Simulation summary

Within r2SCAN, BFeMo (Pnma) is found to have an energy of formation of -0.33 eV/atom.
Within r2SCAN+rVV10, P2Rb2Si (Ibam) is found to have a bulk modulus of 26 GPa.
Within r2SCAN, AlBa2Pt (Amm2) is found to have a volume of 33.5 Å³/atom.
Within PBE0, AlCOSc (R-3m) is found to have a calculated band gap of 1.86 eV.
Li3MnO3 (P42/mnm) was studied in HSE06, where its calculated band gap equals 4.01 eV.
CdNa (Fd-3m) was studied in r2SCAN, with independent particles, where its film's extinction coefficient k at 193 nm equals 1.07, its film's refractive index n at 193 nm equals 0.29 and its thickness for an optical density of 3 at 193 nm equals 112 nm.
Within perturbation theory (r2SCAN), Hg2STe2Zn (Cmc21) is found to have an electronic permittivity, as AMSET was given it of 10.2.
Within r2SCAN, ScFeAl (Amm2) is found to have a density of 4.36 g/cm³, an energy above competing phases of 1 meV/atom, a cohesive energy of 4.46 eV/atom and a states at Fermi level of 0.40 per eV per atom.
CdO6Sb2 (P-31m) was studied in r2SCAN, where its density equals 6.49 g/cm³, its energy above competing phases equals -47 meV/atom and its cohesive energy equals 4.12 eV/atom.
Within r2SCAN, MgN5Zr4 (I4/m) is found to have a resistivity at 300 K of a square wire 8 nm wide in r2SCAN, with any correction for spin-orbit coupling of 18.4 μΩ cm, a Drude lifetime of the electrons at 300 K in r2SCAN, with any correction for spin-orbit coupling of 7.6 fs, a phonon-limited resistivity at 77 K by Ziman's formula in r2SCAN, with any correction for spin-orbit coupling of 1.46 μΩ cm, a plasma energy in r2SCAN, with any correction for spin-orbit coupling of 5.86 eV, a rise of the phonon-limited resistivity with temperature at 300 K of 0.446 % per K and a ratio of the highest to the lowest resistivity by direction in r2SCAN, with any correction for spin-orbit coupling of 1.97.
Within r2SCAN, B2SiV5 (I4/mcm) is found to have an energy of formation of -0.76 eV/atom.
Within r2SCAN, Co2FeO4 (Imma) is found to have an energy of formation of -1.42 eV/atom.
Nd2Si2O7 (C2/m) was studied in HSE06 (remark: 4f levels left out), where its calculated least direct gap equals 6.24 eV.
Within r2SCAN with independent particles and HSE06's gap, at 589 nm, AlInO3 (P63/mmc) is found to have a birefringence at 589 nm, if that lies below the direct gap of 0.044 and a refractive index at 589 nm, if that lies below the direct gap of 1.87.
In3MgSr (I-4m2) was studied in G0W0 from r2SCAN, where its narrowing of the bands at the Fermi level by G0W0 from r2SCAN equals 1 %, its occupied bandwidth by G0W0 from r2SCAN equals 8.95 eV and its quasiparticle weight Z at the Fermi level by G0W0 from r2SCAN equals 0.723.
Ga2AsSe (P4/mmm) was studied in r2SCAN, where its density equals 6.25 g/cm³, its energy above competing phases equals 313 meV/atom, its cohesive energy equals 3.03 eV/atom and its states at Fermi level equals 0.22 per eV per atom.